Q: What does r2SCAN+rVV10 give for Ru_2 supported on Si(100)(2×1)-Cl, two Cl per dimer (one on each dimer atom) (best structure found, including reacted configurations) (remark: an atom lies within the surface; the lowest form lies wholly beneath the top layer; it reacts with the surface, and a lower structure may well be missing)?
A: The smallest Ru-Ru separation within the cluster is 3.03 Å, the net Bader charge of the cluster is -1.95 e and the E$_{adh}$ (vs. isolated cluster at its as-adsorbed geometry, positive if bound) is 9.65 eV.